According to the Bethe-Salpeter equation for an X-ray absorption spectrum (on r²SCAN's bands), KNdGeS$_{4}$ in P2$_{1}$ (remark: at one of S's 4 sites) has a X-ray absorption cross section at the first maximum of the sulfur K edge from the Bethe–Salpeter equation of 0.21 Mb. At the the Bethe-Salpeter equation for an X-ray absorption spectrum (on r²SCAN's bands) level, Bi4SnS7 in P-3m1 shows a X-ray absorption cross section at the first maximum of the sulfur K edge from the Bethe–Salpeter equation of 0.44 Mb. At the the Bethe-Salpeter equation for an X-ray absorption spectrum (on r²SCAN's bands) level, Tl2P2S6 in Immm shows a X-ray absorption cross section at the first maximum of the sulfur K edge from the Bethe–Salpeter equation of 0.28 Mb. At the the Bethe-Salpeter equation for an X-ray absorption spectrum (on r²SCAN's bands) level, tripotassium sodium disulfate in P$\bar{3}$m1 shows a X-ray absorption cross section at the first maximum of the sulfur K edge from the Bethe–Salpeter equation of 1.35 Mb.